{"compound": "Rh2Co3", "space_group": "R-3m", "system": "(11-20) surface, 10.3 Å film", "method": "SevenNet-l3i5 (machine-learned potential)", "surface energy [J/m²]": 2.0}
{"compound": "PbSnO₃ (100)", "space_group": "C2/m", "system": "18.8 Å thick", "method": "HSE06", "electron affinity [eV]": 4.0}